Computed values

crystal & system & method & remark & shortest Mo–F bond length [Å] & longest Mo–F bond [Å] & adsorbate–substrate bond distance d(Mo–Ir) [Å] & height relative to the topmost heavy atom of the surface before adsorption [Å] \\
\hline
adsorbate-free Ir(111) & Mo atom (bonded to 6 F, and to Ir of the surface) of intact adsorbed MoF6, θ = 0.98 nm⁻² & r²SCAN+rVV10 & partly dissociated, with a bond stretched by over 18% & 1.84 & 2.17 & 2.37 & 2.5 \\